DFT results

Calculations on a w-Al0.67Sc0.33N(0001) capacitor (W(110) electrodes, shorted, V = 0) (8 cation planes thick, ordered alloy with zigzag chains of the rarer cation, bcc W strained to fit the film, abrupt single-domain model, polarized from bottom to top, with one N moved from the film's outermost layer into the electrode at the top interface, one per 83 Å², neutral cell, planes counted from the interface that the polarization points away from) with r2SCAN+rVV10 (remark: not checked against measurements) yield a defect-induced band shift relative to the Fermi level in cation plane 7 of -0.29 eV and a defect-induced band shift relative to the Fermi level in cation plane 8 of -0.27 eV.